Calculated properties

* thallium mercury selenide (Tl2Hg3Se4) in C2/c: HSE06+D3 formation energy per atom -0.33 eV atom⁻¹
* covellite CuS in P6_3/mmc: PBE+D3 a 3.753 angstrom, c-axis length 16.215 angstrom [measured: a = 3.8, c = 16.36 Å (covellite)]